DFT results

Calculations on Al3BN2P2 in P3m1, No. 156 with HSE06 hybrid DFT yield a heat of formation of -0.73 eV/atom.
Calculations on AsPTe3 in Cm, No. 8 with r²SCAN+D3(BJ) yield a heat of formation of 0.08 eV/atom.